First-principles data

SbAgSn₂Al₂ (P6̄m2, no. 187), under 6 GPa; PBE; volume: 21.1 Å³/atom
beta-gallium mononitride; HSE06; computed band gap: 2.79 eV; vs experiment: band gap 3.3 eV (zincblende, 0 K)
ordered FeS₀.₂₅Te₀.₇₅ (I4mm, no. 107), under 3 GPa; PBE+D3(BJ); volume: 18.3 Å³/atom
Ni₂Fe₃Cr₃C₂ (P4̄m2, no. 115), uniaxial [110] strain of -0.8%; PET-OMat-S (machine-learned potential); energy relative to the unstrained cell: 0.417 meV/atom; uniaxial stress, positive in tension: -1.641 GPa